Calculated properties

[MACE-MPA-0 (machine-learned potential)] tetragonal KZn2AlO4 (I-42m, No. 121): arithmetic mean of the Voigt and Reuss shear moduli = 39.70 GPa, Young's modulus (Voigt–Reuss–Hill average) = 104.2 GPa, elastic stiffness c11 = 189.2 GPa, elastic stiffness c12 = 97.52 GPa, elastic stiffness c13 = 79.24 GPa, elastic stiffness c33 = 77.87 GPa